{"formula": "RbFeSiO4", "sg": "P31c, #159", "xc": "r²SCAN+U", "ΔEf [eV atom⁻¹]": -2.44}